With HSE06, we obtain for interstitial zirconium diffusion in BN (F4̄3m, no. 216) (path: the lowest for long-range travel, charge +2) (remark: not checked against measurements) an E_m of 3.70 eV, a ΔV_m (> 0 if the migration barrier rises under compression) of -2.0 Å³, a biaxial strain sensitivity of the activation energy for migration, (001) plane, tension positive, signed minimum over orientations of -43 meV/%, a strain derivative of the migration barrier for biaxial strain in the (001) plane (tensile positive), maximum over orientations of 173 meV/%, a minimum strain derivative of the migration barrier over orientations, uniaxial stress along [110] (tensile strain positive) of -109 meV/% and a highest change in migration barrier per unit tensile strain over all orientations, uniaxial stress along [110] of 112 meV/%.

With PBEsol on r2SCAN geometries, we obtain for gallium diffusion via vacancies in AlNi (Pm3̄m, no. 221) (on Al's site, paired with a vacancy of Al) (remark: not checked against measurements; an upper bound; activation energies built on it missed their lab check) a migration barrier in all three dimensions of 1.99 eV and an E_saddle,max (solute hops) − E_min (solute–vacancy pair) of 1.66 eV.

Calculations on Na migration by the vacancy mechanism in MoSi2 (I4/mmm) (on Si's site, paired with a vacancy of Si) with optB86b-vdW on r2SCAN geometries (remark: not checked against measurements; activation energies built on it missed their lab check) yield an activation energy for migration within the (001) plane of 0.93 eV, an upper bound on the 3D migration barrier of 1.60 eV and an E_saddle,max (solute hops) − E_min (solute–vacancy pair) of 0.22 eV.

With r²SCAN, we obtain for a self-adatom on bcc Mo(111) (ideal cut) (remark: this method missed its lab check; this ideal face wouldn't be stable in equilibrium) an activation energy for migration of 2.14 eV.

With r²SCAN, we obtain for diffusion of tungsten-site indium via tungsten vacancies in W (path: the lowest for long-range travel) an E_m of 2.23 eV.

With PBEsol, we obtain for the Al adatom on the Al-terminated (100) surface of CsCl-type RhAl (ideal cut, lowest-energy termination) (remark: the same calculation in r2SCAN missed its lab check on pure metals' adatoms; this ideal face wouldn't be stable in equilibrium) an activation energy for migration of 0.80 eV and a diffusion activation energy Q = E_f + E_m, stoichiometric crystal at 300 °C of 1.17 eV.

With RPBE, we obtain for V_TiV_Si in TiSi (Pnma, no. 62) (remark: the same calculation in r2SCAN missed its lab check on diffusion in compounds) a migration energy along a of 1.81 eV, a Q_a (E_f + E_m), stoichiometric crystal at 300 °C of 5.21 eV, a migration energy E_m (∥ b) of 1.29 eV, an activation energy Q for diffusion ∥ b, defect formation energy plus migration barrier, stoichiometric compound at 300 °C of 4.69 eV, an activation energy for migration along [001] of 1.92 eV and a Q∥c (formation plus migration), stoichiometric crystal at 300 °C of 5.32 eV.

With HSE06, we obtain for interstitial magnesium diffusion in monoclinic ZrO₂ (P2₁/c, no. 14) (path: the lowest for long-range travel, charge +2) (remark: not checked against measurements) an E_m of 2.50 eV.

Calculations on Ru migration by the interstitial mechanism in Mo2C (Pbcn) (axes a < c < b) with PBEsol on r2SCAN geometries (remark: not checked against measurements; a lower, disordered structure isn't counted) yield an energy barrier for migration parallel to [001] of 0.68 eV, a migration barrier in all three dimensions of 1.58 eV and a highest saddle-point energy along the Ru diffusion path relative to bulk Ru of 6.11 eV.

With RPBE, we obtain for the point defect V_Au in Al₂Au (Fm3̄m, no. 225) (remark: the same calculation in r2SCAN missed its lab check on diffusion in compounds) an E_m of 1.49 eV and an activation energy for diffusion (formation + migration), stoichiometric crystal at 300 °C of 3.33 eV.

Calculations on V_OsV_Al in Al₃Os₂ (I4/mmm, no. 139) with r²SCAN (remark: this method missed its lab check on diffusion in compounds; a lower path may exist; uses lower magnetic states in which it wasn't relaxed) yield an activation energy for migration within the ab plane of 1.71 eV, a sum of defect formation energy and basal-plane migration barrier, stoichiometric crystal at 300 °C of 5.12 eV, an activation energy for migration along [001] of 3.79 eV and a Q∥c (formation plus migration), stoichiometric crystal at 300 °C of 7.20 eV.

Calculations on Ti migration by the interstitial mechanism in Ta2N (P-31m) with HSE06 on r2SCAN geometries (remark: not checked against measurements; a lower, disordered structure isn't counted; a lower path may be missing; a hybrid on so coarse a k-mesh is unreliable in a metal) yield an activation energy for migration within the (001) plane of 1.10 eV.

With PBEsol on r2SCAN geometries, we obtain for nickel diffusion via vacancies in MoN (Pnma, no. 62) (on Mo's site, paired with a vacancy of Mo, axes b < c < a) (remark: not checked against measurements; the perfect host can distort, which makes this less sure; activation energies built on it missed their lab check) an energy barrier for migration parallel to [010] of 2.56 eV, an upper bound on the 3D migration barrier of 3.04 eV and an E_saddle,max (solute hops) − E_min (solute–vacancy pair) of 0.92 eV.

With r²SCAN, we obtain for interstitial boron diffusion in rock-salt ZrN (path: the lowest for long-range travel) (remark: not checked against measurements) an E_m of 2.64 eV.

Calculations on diffusion of nitrogen-site manganese via nitrogen vacancies in AlTiN₂ (I4₁/amd, no. 141) (an ordered alloy) with RPBE on r2SCAN geometries (remark: not checked against measurements; a lower path may be missing; activation energies built on it missed their lab check) yield a migration barrier in all three dimensions of 2.84 eV and an E_saddle,max (solute hops) − E_min (solute–vacancy pair) of 2.84 eV.

Calculations on diffusion of platinum-site magnesium via platinum vacancies in Pt (path: the lowest for long-range travel) with PBEsol yield an E_m of 1.33 eV.

With RPBE on r2SCAN geometries, we obtain for Ru migration by the interstitial mechanism in Ta4N3 (I4/mmm) (an ordered alloy) (remark: not checked against measurements; a lower path may be missing) an activation energy for migration within the (001) plane of 2.62 eV, a migration barrier in all three dimensions of 3.16 eV and a highest saddle-point energy along the Ru diffusion path relative to bulk Ru of 8.33 eV.

Calculations on Re migration by the vacancy mechanism in Nb (Im-3m) (path: the lowest for long-range travel, on Nb's site, paired with a vacancy of Nb) with RPBE yield an E_m of 1.75 eV.

Calculations on Ta migration by the vacancy mechanism in W2N (I41/amd) (on W's site, paired with a vacancy of W) with RPBE on r2SCAN geometries (remark: not checked against measurements; may be off by 1 eV or more, as the host rearranges round the W vacancy; the host's order may not be its lowest; a lower path may be missing; activation energies built on it missed their lab check) yield an energy barrier for migration parallel to [100] of 5.52 eV, an upper bound on the 3D migration barrier of 6.23 eV and an E_saddle,max (solute hops) − E_min (solute–vacancy pair) of 5.25 eV.

With r²SCAN, we obtain for interstitial hydrogen diffusion in theta-Al₂O₃ (path: the lowest for long-range travel along one line, charge +1) (remark: not checked against measurements) an E_m of 0.31 eV, a ΔV_m (> 0 if the migration barrier rises under compression) of -1.8 Å³, a ∂E_m/∂ε_biax in the (001) plane, tensile strain positive of 40 meV/% and a dE_m/dε (uniaxial stress ∥ [100], tensile ε > 0) of 20 meV/%.

With PBEsol, we obtain for Al vacancy in Zr3Al (Pm-3m) (remark: the same calculation in r2SCAN missed its lab check on diffusion in compounds) an E_m of 2.23 eV and an activation energy for diffusion (formation + migration), stoichiometric crystal at 300 °C of 4.49 eV.

Calculations on the point defect V_Hf in Hf₂Si (I4/mcm, no. 140) with r²SCAN (remark: this method missed its lab check on diffusion in compounds) yield an activation energy for migration within the ab plane of 1.94 eV, a sum of defect formation energy and basal-plane migration barrier, stoichiometric crystal at 300 °C of 5.98 eV, an activation energy for migration along [001] of 1.94 eV and a Q∥c (formation plus migration), stoichiometric crystal at 300 °C of 5.98 eV.

Calculations on the Lu adatom on Al-terminated L12 Al3Lu(110) (ideal cut, lowest-energy termination) with RPBE (remark: the same calculation in r2SCAN missed its lab check on pure metals' adatoms; its lowest form is Lu on Al's site plus Al adatom; a lower path may exist; this ideal face wouldn't be stable in equilibrium) yield an E_m∥, migration barrier in the [001] direction of 0.90 eV, a diffusion activation energy parallel to [001], including the defect formation energy, for the stoichiometric crystal at 300 °C of 1.57 eV and a TS energy along [001] relative to the unreconstructed defect of 0.87 eV.

With r²SCAN, we obtain for interstitial phosphorus diffusion in GaN (path: the lowest for long-range travel within one plane, charge +3) (remark: not checked against measurements) an E_m of 1.04 eV, a ΔV_m (> 0 if the migration barrier rises under compression) of 2.2 Å³, a ∂E_m/∂ε_biax in the (001) plane, tensile strain positive of -267 meV/%, a minimum strain derivative of the migration barrier over orientations, uniaxial stress along [100] (tensile strain positive) of -157 meV/% and a highest change in migration barrier per unit tensile strain over all orientations, uniaxial stress along [100] of -50 meV/%.

With PBEsol, we obtain for diffusion of the Si vacancy along the (211) twin boundary in C11b WSi2 (remark: not checked against measurements) a barrier height for diffusive migration along [12̄0] of 1.03 eV, a barrier height for diffusive migration along [215̄] of 1.03 eV, a lowest activation energy for migration along the boundary minus that in the bulk of 0.36 eV and a migration barrier in the easiest direction minus the bulk's, plus the segregation energy of -0.66 eV.

With r²SCAN, we obtain for aluminum diffusion via vacancies in Ta₂C (P3̄m1, no. 164) (on Ta's site, paired with a vacancy of Ta) (remark: not checked against measurements; activation energies built on it missed their lab check) an activation energy for migration within the (001) plane of 3.41 eV, an upper bound on the 3D migration barrier of 5.78 eV and an E_saddle,max (solute hops) − E_min (solute–vacancy pair) of 1.70 eV.

Calculations on interstitial sulfur diffusion in ZnGaInO₄ (P2/m, no. 10) (with its cations ordered, path: the lowest for long-range travel along one line, charge 0) with HSE06 (remark: not checked against measurements) yield an E_m of 0.47 eV.

With r²SCAN, we obtain for F migration by the interstitial mechanism in β-Ga2O3 (C2/m) (path: the lowest for long-range travel along one line, charge -1) (remark: not checked against measurements) an E_m of 0.51 eV, a ΔV_m (> 0 if the migration barrier rises under compression) of -2.1 Å³, a ∂E_m/∂ε_biax in the (001) plane, tensile strain positive of 27 meV/% and a dE_m/dε (uniaxial stress ∥ [100], tensile ε > 0) of 64 meV/%.

With PBEsol, we obtain for the La adatom on the Si-terminated LaSi₂(101) surface (ThSi₂ structure) (ideal cut) (remark: the same calculation in r2SCAN missed its lab check on pure metals' adatoms; its lowest form is Si vacancy plus Si adatom plus La adatom; a lower path may exist; a lower form of the defect may exist; another, rearranged cut of this plane is lower; this ideal face wouldn't be stable in equilibrium) an E_m∥, migration barrier in the [010] direction of 1.91 eV, a diffusion activation energy parallel to [010], including the defect formation energy, for the stoichiometric crystal at 300 °C of 2.11 eV, a migration energy barrier E_m along [010] with respect to the path's lowest metastable configuration of 1.16 eV, a TS energy along [010] relative to the unreconstructed defect of 0.92 eV, an E_m (⊥ [010]) of 2.53 eV and a Q_⊥ (E_f + E_m) for diffusion perpendicular to [010], stoichiometric crystal at 300 °C of 2.73 eV.

With RPBE, we obtain for diffusion of titanium-site germanium via titanium vacancies in α-Ti (P6₃/mmc, no. 194) (path: the lowest for long-range travel within one plane) an E_m of 0.81 eV.

With PBEsol, we obtain for Si_Y–V_Y defect complex in YSi (Cmcm, no. 63) (remark: the same calculation in r2SCAN missed its lab check on diffusion in compounds; a lower path may exist) a migration energy along a of 1.60 eV, a Q_a (E_f + E_m), stoichiometric crystal at 300 °C of 6.09 eV, a migration barrier along the a axis relative to the lowest metastable state on the path of 1.44 eV, a migration energy E_m (∥ b) of 1.67 eV, an activation energy Q for diffusion ∥ b, defect formation energy plus migration barrier, stoichiometric compound at 300 °C of 6.16 eV and a migration barrier along the b axis relative to the lowest metastable state on the path of 1.52 eV.

Calculations on diffusion of the interstitial H along the Σ3 (112)[1-10] symmetric tilt grain boundary in rock-salt TiN with r²SCAN (remark: not checked against measurements) yield a barrier height for diffusive migration along [11̄0] of 1.48 eV, a barrier height for diffusive migration along [111̄] of 2.15 eV, a lowest activation energy for migration along the boundary minus that in the bulk of 1.19 eV and a migration barrier in the easiest direction minus the bulk's, plus the segregation energy of -1.60 eV.